Simulation summary

## MgF2(110), ligand transfer F* + HCl → Cl* + HF, which hands Cl to a top Mg atom (originally bonded to 5 F), 1.58 nm² cell
HSE06-D3(BJ)//r2SCAN+rVV10 results
remark: not checked against measurements; the ligand ends on another atom
net reaction energy including product desorption, relative to the separated reactants: 0.22 eV